Crystal & Case & Method & Remark & Reaction energy of the ligand's uptake [eV] \\
\hline
a-HfO$_{2}$ with 6.7 F/nm² & reaction HfH2* + F* + SiH4(g) → HfH3* + SiH3F(g) at a top Hf atom (originally bonded to 5 F and 1 O), 1.19 nm² surface cell & rev-vdW-DF2//r²SCAN+rVV10 & not checked against measurements; one patch of a glass that a learned potential made; the surface is metastable, as it has a lower form & 0.90 \\
α-Al$_{2}$O$_{3}$(0001) slab with a fluorinated surface holding 10.2 F per nm² & reaction AlH* + F* + H2(g) → AlH2* + HF(g) at a top Al atom (originally bonded to 3 F and 3 O), surface: rebuilt, cell area: 1.37 nm² & HSE06-D3(BJ)//r²SCAN+rVV10 & not checked against measurements; a state may be metastable; the starting site has a lower form; the surface has many rebuilt forms, and lower ones may exist & 2.54 \\
α-AlF3(01-12) at its fivefold site & reaction AlI* + F* + HI(g) → AlI2* + HF(g) at a top Al atom (originally bonded to 5 F), 1.92 nm² cell & RPBE//r²SCAN+rVV10 & not checked against measurements; a state may be metastable & 1.47 \\